Simulation summary

r²SCAN run on GaPt5 [P-62m] finished: formation energy = -0.22 eV atom⁻¹
r²SCAN run on ThNi2Ge2 [I4/mmm] finished: formation energy = -0.72 eV atom⁻¹
r2SCAN+rVV10 run on KMgCl3 [P63/mmc] finished: formation energy = -2.26 eV atom⁻¹
r²SCAN run on LiSnP3O9 [P-1] finished: formation energy = -2.23 eV atom⁻¹